Calculated properties

Compound & Symmetry & Functional & Result & observed \\
\hline
Y3Mg3MnGe2 & P-62m & PBE & density 4.49 g/cm³; energy above competing phases 32 meV/atom; cohesive energy 3.61 eV/atom; states at Fermi level 0.48 per eV per atom & - \\
CeW$_{4}$B$_{4}$ & P4$_{2}$/n & PBE & density 12.30 g/cm³; energy above competing phases 121 meV/atom; cohesive energy 7.25 eV/atom; states at Fermi level 0.38 per eV per atom & - \\
YGe$_{3}$ & Pm-3m & r2SCAN & density 6.40 g/cm³; energy above competing phases 184 meV/atom; cohesive energy 4.27 eV/atom; states at Fermi level 0.53 per eV per atom & - \\
1T-VS2 & P-3m1 & r2SCAN & density 3.45 g/cm³; energy above competing phases 31 meV/atom; cohesive energy 4.54 eV/atom; states at Fermi level 0.13 per eV per atom & - \\
Rb$_{2}$CrCl$_{4}$ & P2$_{1}$/c & r²SCAN+U+rVV10 & density 2.92 g/cm³; energy above competing phases 42 meV/atom & Rb2CrCl4 (phase not stated): density 2.91 g/cm³ \\
Rb2PoBr6 & P42/m & r²SCAN+rVV10 & density 3.87 g/cm³; cohesive energy 2.65 eV/atom & - \\
S$_{8}$I & P-1 & r²SCAN+D4 & density 2.41 g/cm³; energy above competing phases 16 meV/atom & - \\
TiMn$_{6}$Ge$_{6}$ & P6/mmm & r2SCAN & density 7.47 g/cm³; energy above competing phases 31 meV/atom; cohesive energy 3.86 eV/atom; states at Fermi level 0.30 per eV per atom & - \\
BaCo$_{4}$TcO$_{7}$ & F-43m & r²SCAN+U & density 5.93 g/cm³; energy above competing phases 54 meV/atom & - \\
Be2FeF7 & Cmmm & r²SCAN+U & density 1.98 g/cm³ & - \\
Ba$_{2}$ZnF$_{6}$ & P-3m1 & PBE & density 5.54 g/cm³; energy above competing phases 37 meV/atom; cohesive energy 4.64 eV/atom & - \\
Co$_{2}$B$_{2}$O$_{5}$ & P-1 & r2SCAN & density 4.20 g/cm³; energy above competing phases 56 meV/atom & - \\
BeMnSiO$_{4}$ & P2$_{1}$ & r²SCAN+U & density 3.42 g/cm³; energy above competing phases 33 meV/atom & - \\
LiBaBiS3 & Cmcm & PBE & density 4.97 g/cm³; energy above competing phases -7 meV/atom; cohesive energy 3.77 eV/atom & - \\
Li$_{3}$CrV$_{2}$O$_{6}$ & C2/m & r²SCAN+U & density 4.22 g/cm³; energy above competing phases 1 meV/atom & - \\
B$_{2}$O$_{3}$ & R3m & r2SCAN & density 1.62 g/cm³; energy above competing phases 51 meV/atom; cohesive energy 6.67 eV/atom & B2O3 (amorphous): density 1.81 g/cm³ (298 K); B2O3 (phase not stated): cohesive energy 3145.7 kJ/mol (298 K, standard enthalpy of atomisation) \\